Calculations on a neutral O-site vacancy (V_O) (site 1 of 4) in CNaNpO5 (Pmn2_1) (32-site supercell) with HSE yield a calculated gap between filled and empty levels of 3.697 eV, a net spin moment of the cell of 8 μB and a largest spin moment on one atom of 1.564 μB.

With optB88-vdW, we obtain for As5Ga4In2P (P3m1) a calculated gap between filled and empty levels of 0.000 eV.